Task: estimate the DFT (r2SCAN) result for an O atom (bonded to 2 In and 2 Zn; 3.20 Å from the defect) at an O vacancy holding one H (charge +1; as H on metal; the missing O was bonded to 2 In and 2 Zn; nearest metals In at 1.9 Å, Zn at 2.5 Å, In at 2.6 Å, Zn at 3.0 Å and Zn at 3.4 Å) in amorphous In-Ga-Zn oxide (In:Ga:Zn = 1:1:2) (remark: not checked against measurements; a learned potential made the glass; without the cell's charged background, about 0.2 eV higher per unit of positive charge; with the core hole its sign may differ).
Answer: initial-state contribution to the O 1s binding energy shift from the average over O atoms in the defect-free film 0.29 eV and O 1s BE shift (initial state only, same atom, defective minus pristine) 0.10 eV

Q: What does PBEsol + Boltzmann transport with a constant mean free path give for BaMg2 [P63/mmc] (r2SCAN structure) (remark: the same calculation in r2SCAN missed its lab check; so anisotropic that a polycrystal's value can lie far from the mean)?
A: The weak-field ordinary Hall coefficient at 295 K with the magnetic field along the a axis is 6.19 ×10⁻¹⁰ m³/C, the low-field ordinary RH (295 K, H ∥ c) is 7.22 ×10⁻¹⁰ m³/C and the orientation-averaged normal Hall coefficient at 295 K (low field, negative for n-type conduction) is 6.54 ×10⁻¹⁰ m³/C.

Task: estimate the PBE0-D3(BJ) result for the gas-phase reaction Hf(CH3O)(MeCp)2(CH3) → Hf(HCHO)(MeCp)2 + CH4.
Answer: ν_imag of the transition state (magnitude) 1101 cm^-1, TS C···H distance (bond cleavage) 1.621 Å, TS Hf···C distance (bond cleavage) 2.501 Å and carbon-hydrogen distance in the activated complex (bond being formed) 1.373 Å

Q: What does r²SCAN with spin–orbit coupling give for α-YC₂ (remark: not checked against measurements)?
A: The areal ballistic conductance for transport normal to the (001) plane is 0.820 ×10¹⁵ S/m², the areal ballistic conductance for transport normal to the (100) plane is 0.656 ×10¹⁵ S/m², the areal ballistic conductance for transport normal to the (110) plane is 0.604 ×10¹⁵ S/m², the areal ballistic conductance for transport normal to the (101) plane is 0.707 ×10¹⁵ S/m², the areal ballistic conductance for transport normal to the (111) plane is 0.646 ×10¹⁵ S/m² and the average Sharvin conductance per unit area over all plane orientations is 0.702 ×10¹⁵ S/m².